1. wurtzite GaN in P63mc, hexagonal, vacancy–Cd complex (VGa–CdGa), total magnetic moment 3 μB for q = -1 and 2 μB for q = -2: HISS (remark: the spin is unsure; the pair isn't bound at some charges; from an extrapolated curve; such barriers missed their lab check, and real ones can be far lower) classical electron capture barrier at charge -1 from the configuration coordinate diagram 0.48 eV, hole capture barrier E_b (classical, CCD, initial charge state q = -2) 0.90 eV